First-principles data

tetragonal Ag₅Zn₄ [#139]
functional: r2SCAN meta-GGA
ε1 at 633 nm: -16
imaginary part of the dielectric function at 633 nm: 7.5

orthorhombic Ti₂NbSnN [#63]
functional: r2SCAN meta-GGA
ε1 at 633 nm: -0.21
imaginary part of the dielectric function at 633 nm: 17

Ta2NbZn [P4/mmm]
functional: r2SCAN meta-GGA
ε1 at 633 nm: -2.5
imaginary part of the dielectric function at 633 nm: 27

tetragonal Ti₂PdCu [#123]
functional: r2SCAN meta-GGA
ε1 at 633 nm: -4.0
imaginary part of the dielectric function at 633 nm: 13

monoclinic La₈Ag₂Sn [#12]
functional: r2SCAN meta-GGA
ε1 at 633 nm: -10
imaginary part of the dielectric function at 633 nm: 19

tetragonal In₃Bi [#123]
functional: r²SCAN+rVV10
ε1 at 633 nm: -26
imaginary part of the dielectric function at 633 nm: 17

tetragonal Ca₂TaPt₃Ge₄ [#115]
functional: r2SCAN meta-GGA
ε1 at 633 nm: -0.40
imaginary part of the dielectric function at 633 nm: 20

orthorhombic Mg₃Pt₅ [#65]
functional: r2SCAN meta-GGA
ε1 at 633 nm: -5.7
imaginary part of the dielectric function at 633 nm: 20